rhombohedral K<sub>3</sub>PbPu<sub>3</sub>Se<sub>8</sub> (space group R-3m, rhombohedral) / r2SCAN+rVV10 / V<sub>zz</sub> at the K nucleus: 1.06 ×10²¹ V/m² / (V<sub>xx</sub> − V<sub>yy</sub>)/V<sub>zz</sub> at the K site: 0.87 / absolute value of the nuclear quadrupole coupling constant of potassium: 1.54 MHz / highest ν<sub>NQR</sub>(K): 0.862 MHz / V<sub>zz</sub> at the Pb nucleus: -2.26 ×10²¹ V/m² / (V<sub>xx</sub> − V<sub>yy</sub>)/V<sub>zz</sub> at the Pb site: 0.24
orthorhombic ScHfCu<sub>2</sub>Al<sub>4</sub> (space group Amm2, orthorhombic) / r²SCAN / absolute value of the nuclear quadrupole coupling constant of hafnium: 688 MHz / highest ν<sub>NQR</sub>(Hf): 141 MHz
rhombohedral Ba<sub>6</sub>Lu<sub>2</sub>Mo<sub>3</sub>O<sub>18</sub> (space group R-3m, rhombohedral) / r²SCAN / electron eff. mass (ab plane): 1.4 mₑ
orthorhombic Y<sub>4</sub>ZnTe<sub>3</sub> (space group Cmmm, orthorhombic) / r2SCAN+rVV10 / real relative permittivity (n² − k²) at 633 nm: 1.1 / ε<sub>2</sub> at 633 nm: 7.4
MnPd4Sb (space group C2/m) / r²SCAN / volume magnetization μ<sub>0M</sub>: 0.54 T / P(E<sub>F</sub>): -2 %
tetragonal Hf<sub>2</sub>RuPd (space group P4/mmm, tetragonal) / r²SCAN / formation energy from the elements: -0.71 eV atom⁻¹
LaMgPdGa2 (space group Imm2) / r²SCAN / G: 33.3 GPa / modulus of elasticity in tension: 87.6 GPa / Poisson's ratio: 0.31 / volumetric mass density: 6.50 g/cc / bulk modulus: 78.0 GPa / universal anisotropy index (5G_V/G<sub>R</sub> + K<sub>V</sub>/K<sub>R</sub> − 6): 0.28
TlAg2AlSe4 (space group I-4) / r2SCAN+rVV10 / average QTAIM atomic volume of Tl: 26.0 Å3 / average QTAIM atomic volume of Ag: 23.6 Å3 / average QTAIM atomic volume of Al: 6.4 Å3 / average QTAIM atomic volume of Se: 33.0 Å3